First-principles data

| Crystal | Space group | System | Method | Calculated electronic band gap [eV] |
|---|---|---|---|---|
| orthorhombic Ir5Pt intermetallic | Cmmm | - | r²SCAN+SOC | 0.00 |
| rhombohedral RbLi2YCl6 (rubidium lithium yttrium chloride) | R-3 | shear strain of +5.4% between the [0001] and [1-100] directions | TPSSh | 6.35 |